{"formula": "B2 Ba1 Hf1 O6", "sg": "R-3c, No. 167", "case": "aluminum on the hafnium site", "xc": "HSE", "remark": "further charges may be stable", "transition level above valence band (0/-1) [eV]": 0.77, "transition level below conduction band (0/-1) [eV]": 5.83}
{"formula": "TaI2Cl3", "sg": "P-1", "case": "W on Ta's site", "xc": "DD-RSH-CAM", "transition level above valence band (+1/0) [eV]": 0.69, "transition level below conduction band (+1/0) [eV]": 2.65, "transition level above valence band (0/-1) [eV]": 2.14, "transition level below conduction band (0/-1) [eV]": 1.20}
{"formula": "C2 Ni1 Y1(0 1 1) surface", "sg": "Amm2, No. 38", "case": "outermost layer half a plane of Y, subsurface C and, on the other side, outermost layer half a plane of Y, subsurface Ni", "xc": "r²SCAN", "mean surface energy [J/m²]": 2.15, "mean tensile surface stress averaged over directions [N/m]": 0.1}
{"formula": "anti-K2NiF4-type Ca4P2O(1 0 3) surface", "case": "outermost layer half a plane of Ca, subsurface P, from the bulk band edges", "xc": "HSE", "ionization energy [eV]": 2.41}
{"formula": "gadolinium copper oxide(1 0 0) surface", "sg": "Cmce, No. 64", "case": "outermost layer half a plane of CuO2, subsurface Gd, from the bulk band edges", "xc": "HSE", "electron affinity [eV]": 4.18}
{"formula": "AgCdInSe3", "sg": "Cm", "case": "Y on Cd's site", "xc": "HSE", "transition level above valence band (+1/0) [eV]": 0.73, "transition level below conduction band (+1/0) [eV]": 0.01}
{"formula": "Ag2 Al2 Se3 Te1", "sg": "C2, No. 5", "case": "magnesium on the aluminum site", "xc": "r²SCAN+rVV10 with HSE06 band edges", "unpaired electrons (charge 0)": 1, "unpaired electrons (charge -1)": 0.00}
{"formula": "Cd4 Se1 Te3", "sg": "Pmm2, No. 25", "case": "tellurium-site vacancy, site 1c at 0.5 0 0.26, in the growth that favours it most", "xc": "r²SCAN+rVV10 with HSE06 band edges", "remark": "further charges may be stable", "formation energy with Fermi level in mid gap [eV]": 1.49}
{"formula": "Ge2 Ni2 U1(0 0 1) surface", "sg": "I4/mmm, No. 139", "case": "outermost layer half a plane of U, subsurface Ge", "xc": "r²SCAN", "tensile surface stress averaged over directions [N/m]": 1.9}
{"formula": "Ge1 S1 Sc2(10-11) surface", "sg": "R-3m, No. 166", "case": "outermost layer half a plane of Ge, subsurface Sc", "xc": "r²SCAN", "surface energy [J/m2]": 1.54}
{"formula": "O6 Se2 Ti1", "sg": "P2_1/c, No. 14", "case": "vanadium on the titanium site", "xc": "r²SCAN with HSE06 band edges", "zero phonon line (electron capture at charge +1) [eV]": 2.09, "relaxation energy (electron capture at charge +1) [eV]": 0.70, "mean phonon energy (electron capture at charge +1) [meV]": 92, "lower bound on the Huang Rhys factor (electron capture at charge +1)": 7.7, "classical barrier to nonradiative capture (electron capture at charge +1) [eV]": 0.68, "emission peak if radiative (electron capture at charge +1) [eV]": 1.39}
{"formula": "Ba2ZnSb2", "sg": "Ibam", "case": "(110) surface, ending in Ba over Sb", "xc": "r²SCAN+rVV10", "tensile surface stress averaged over directions [N/m]": 0.2}